Calculations on Si on C's site next to interstitial F in 4H-SiC in P63mc (on the quasi-cubic site of C, net spin 0 μB at charge +3 and 1 μB at charge +2) with DD-r²SCAN (remark: one charge is never the lowest (negative U); from an extrapolated curve; such barriers missed their lab check, and real ones can be far lower) yield an E_b (Marcus), electron capture, q = +3 of 0.14 eV and a hole capture barrier from Marcus theory (initial charge state +2) of 0.03 eV.

Calculations on an O atom (bonded to 3 Ga at 1.82 to 1.88 Å) (the higher in coupling of 2 such) in amorphous InGaO_x (In/Ga = 1/5) (defect-free, quenched sample 4) with r²SCAN with semicore states (remark: such values missed their lab check; a learned potential made the glass) yield a C_Q (e²qQ/h) of ¹⁷O of 5.28 MHz.

With DD-PBE0 on HSE06 geometries, we obtain for Fe substituting for Ga next to Ca substituting for Ga (FeGa–CaGa) in monoclinic gallium sesquioxide (charge -1, spin 5/2, on the Ga site with 6 O at a mean 2.00 Å and the Ga site with 6 O at a mean 2.00 Å, about C1 symmetry, nucleus: O with 2 Ga at 1.83 to 1.97 Å, 1 Fe at 2.07 Å and 1 Ca at 2.31 Å, 2.07 Å from the atom with the most spin) a ¹⁷O isotropic hyperfine coupling constant of -11.4 MHz, a ¹⁷O anisotropic HFCC A_aniso (A∥ = A_iso + 2A_aniso) of -2.38 MHz, a quadrupolar coupling constant χ of oxygen-17 of 4.24 MHz and a Voronoi atomic spin population ρ of 0.085 electrons.

With r²SCAN on r²SCAN+rVV10 geometries, we obtain for a surface Zr atom (bonded to 6 O, and to F of the adsorbate; 1.6 Å below the adsorbate-free surface's top heavy atom) beside intact adsorbed CHF3 on ZrO₂(1̄11) (monoclinic, hydroxylated, bridging OH at 4.5 nm⁻²) (coverage 0.75 per nm²) a ground-state partial charge on Zr from Bader analysis of 2.64 e and a Bader charge of Zr with the core hole (hole charge included) of 2.69 e.

With rev-vdW-DF2 on r²SCAN+rVV10 geometries, we obtain for the reaction Zn-O + H2 → Zn-H + H-O of one molecule with one Zn-O bond in non-crystalline ZnSnO₃ (at one 2 Å bond picked for a low transition state, with the attacked Zn bonded to 4 O, and the leaving O to 1 Zn and 2 Sn at angles of 102° and 117° to the bond) (remark: the same calculation in r2SCAN+rVV10 missed its lab check on reaction energies; a learned potential made the glass; other bonds change too; the search is unsure in glasses with a metal; reducing the cations instead may be far more favourable) a net reaction energy E_rxn (reference: molecule in vacuum and empty glass matrix, negative values favorable) of 0.72 eV.

When Ge (Fd-3m) is measured, the defect level below the conduction band is 0.21 eV (for Pt, electron trap, donor assignment questioned, DLTS). Calculations on Pt on Ge's site in diamond-cubic Ge in Fd-3m (in its lowest form at each charge) with r2SCAN (remark: the spin is unsure) yield a (0/1+) defect level above the top of the valence band of 0.04 eV, a shift per unit pressure of the (+1/0) defect level measured from the valence band edge, E_T − E_V of -6 meV/GPa and a rate of change with pressure of E_C − E_T for the (+1/0) level of 53 meV/GPa.

Calculations on an O atom (neighbours Ga at 1.82 Å (which has 4 O), Ga at 1.88 Å (4 O), Zn at 2.03 Å (5 O); 3.13 Å from the defect) at an O vacancy (charge 0; the missing O was bonded to 2 Ga and 1 Zn; nearest metals Ga at 1.6 Å, Ga at 1.9 Å, Zn at 2.6 Å, Ga at 3.0 Å and Ga at 3.1 Å) in amorphous 1:2:1 indium-gallium-zinc oxide with LAK ΔSCF on r²SCAN geometries (remark: not checked against measurements; a learned potential made the glass) yield an O 1s XPS binding energy shift vs. the mean over O atoms in the defect-free film of 0.16 eV.

With harmonic transition-state theory on optB88-vdW//rev-vdW-DF2, we obtain for F loss from TaF₅* to give TaF₄* and F* on the Al-terminated (110) facet of Al₃Ta already carrying 2.9 I adatoms per nm² (1.4 nm² cell) (remark: the same calculation in rev-vdW-DF2 missed its lab check on clean surfaces' barriers) a 300 °C reverse rate constant per site at unit coverages, log10(k/s⁻¹) of 10.3 and a log10 γ (reaction probability per gas-phase collision with the surface, no blocking by the layer, 300 °C) of 0.0.

With PBEsol on rescaled r²SCAN geometries, we obtain for a freestanding nanowire (growth direction [110], diameter 0.97 nm) of osmium monosilicide (OsSi) in Pm3̄m (24 atoms per repeat, as Os12Si12) (remark: this method missed its lab check on elements' work functions) a work function Φ of 4.61 eV.

Calculations on O substituting for P next to O substituting for P (OP–OP) in zinc-blende indium monophosphide in F4̄3m (charge +1, spin 1/2, about Cs symmetry, nucleus: P with 4 In at 2.56 to 2.57 Å, 6.65 Å from the atom with the most spin, mean of 2 alike) with DD-PBE0 on HSE06 geometries (remark: this charge is never the stable one; the isotropic part lacks core polarization) yield a ³¹P Fermi contact hyperfine constant of 12.7 MHz and a dipolar ³¹P hyperfine coupling T (A∥ = A_iso + 2T) of 4.11 MHz.

Calculations on the reaction CH3CH2I* → CH2CH2I* + H* on Rh(111) precovered with 1.9 (EtCp) per nm² (1.57 nm² cell) with r²SCAN+rVV10//rev-vdW-DF2 (remark: the same calculation in rev-vdW-DF2 missed its lab check on clean surfaces' barriers; the barrier may be too high, as the path starts above the reactants' lowest state; any barrier to entering the layer is left out; only an estimate, as no saddle converged; the slab's lower magnetic state isn't used; a reactant or product has no intact minimum; further bonds break past the saddle) yield a saddle-point energy with respect to the gaseous reactant of -0.36 eV.

Calculations on H at an interstitial site in amorphous Sn-Zn oxide (Sn:Zn = 1:2 at. ratio) (154-atom sample no. 2) with HSE06 (remark: a learned potential made the glass; not checked against measurements; the RPA puts such levels lower in energy; corrected for the glass's own relaxation) yield a (+1/-1) transition level below the conduction band minimum (most stable site for each charge state, hydride only for charge -1) of -0.72 eV and an E_c − E(+1/-1), lowest-energy site for each charge state of -0.32 eV.